- NbIr2Co [P4/mmm, No. 123], manganese at the cobalt position, 1 in 8: PBEsol density of electronic states g(E) within roughly 0.4 eV on either side of the Fermi level 0.648 states/eV per atom, spin polarisation in the vicinity of the Fermi level -4.57 %, cell spin magnetic moment 1.431 μB, largest on-site spin moment 1.636 μB
- inverse Heusler Fe2CoGe: r2SCAN density of electronic states g(E) within roughly 0.4 eV on either side of the Fermi level 0.576 states/eV per atom, spin polarisation in the vicinity of the Fermi level -24.63 %, largest on-site spin moment 2.799 μB
- AgP2VS6, neutral phosphorus on the sulfur site (site 3 of 3) in a sheet, 20-atom cell: TM (remark: not the ground state) density of electronic states g(E) within roughly 0.4 eV on either side of the Fermi level 0.307 states/eV per atom, spin polarisation in the vicinity of the Fermi level 34.78 %, cell spin magnetic moment 3 μB, largest on-site spin moment 1.432 μB
- WRh5 [P-62m, No. 189], neutral rhodium vacancy defect (next to 9 Rh and 3 W), 36-atom cell: r2SCAN+rVV10+SOC density of electronic states g(E) within roughly 0.4 eV on either side of the Fermi level 0.962 states/eV per atom
- WPt3Ag2 [P4/mmm]: OFR2 density of electronic states g(E) within roughly 0.4 eV on either side of the Fermi level 0.612 states/eV per atom
- Ta3Mo5 [Cmmm, No. 65], neutral molybdenum on the tantalum site (site 2 of 2), 32-atom cell: vdW-DF2 density of electronic states g(E) within roughly 0.4 eV on either side of the Fermi level 0.567 states/eV per atom
- Ca2Pd6Ge3 [P31m, No. 157], neutral palladium vacancy defect (10-fold site), 33-atom cell: r2SCAN density of electronic states g(E) within roughly 0.4 eV on either side of the Fermi level 0.462 states/eV per atom
- Pt2GeSi2 [P-1]: PBEsol density of electronic states g(E) within roughly 0.4 eV on either side of the Fermi level 0.307 states/eV per atom
- ScHfTi2Sb2 [I4mm, No. 107], molybdenum at the titanium position, 1 in 10: HSE06 density of electronic states g(E) within roughly 0.4 eV on either side of the Fermi level 0.529 states/eV per atom
- LaScZn2 [P4/mmm, No. 123]: r2SCAN+D3(BJ)-ATM density of electronic states g(E) within roughly 0.4 eV on either side of the Fermi level 0.851 states/eV per atom
- PdCuP2O7 [C2], neutral Kr interstitial, 33-atom cell: LDA+U (remark: not the ground state) density of electronic states g(E) within roughly 0.4 eV on either side of the Fermi level 0.257 states/eV per atom, spin polarisation in the vicinity of the Fermi level -20.30 %, cell spin magnetic moment 3.004 μB, largest on-site spin moment 0.731 μB
- Hf2NiSi3 [Fmmm, No. 69]: WC density of electronic states g(E) within roughly 0.4 eV on either side of the Fermi level 0.263 states/eV per atom
- Ti5Ge2Si [Fmmm, No. 69], neutral titanium vacancy defect (14-fold site), 32-atom cell: PBEsol density of electronic states g(E) within roughly 0.4 eV on either side of the Fermi level 1.020 states/eV per atom
- AuInSb [F-43m, No. 216]: rev-vdW-DF2 density of electronic states g(E) within roughly 0.4 eV on either side of the Fermi level 0.538 states/eV per atom
- Ti3ZnO [Cmcm, No. 63]: LDA density of electronic states g(E) within roughly 0.4 eV on either side of the Fermi level 0.768 states/eV per atom
- BaMg5Au2 [Immm, No. 71], indium at the magnesium position (2-fold site), 1 in 20: LDA density of electronic states g(E) within roughly 0.4 eV on either side of the Fermi level 0.532 states/eV per atom